Computed values

Calculations on Li2S (P63/mmc) with PET-OMat-S (machine-learned potential) yield a Debye temperature (elastic) of 512.4 K.
With AM05, we obtain for Pt3Ni (P4/mmm) a density of states within about 0.2 eV of the Fermi energy of 1.583 states/eV per atom, an avg. Fermi velocity vF of 3.162 10⁵ m/s, a near-EF spin polarization of -21.13 % and a largest local spin magnetic moment μ_spin of 0.715 Bohr magnetons.
Calculations on HfKRbCl6 (I-4) with PBEsol (remark: doubtful) yield an electron band mass of 1.95 m_e.
With r2SCAN, we obtain for ordered Zn0.2Hg0.8Se0.4Te0.6 (I-4m2) a volume of 31.7 Å3/atom.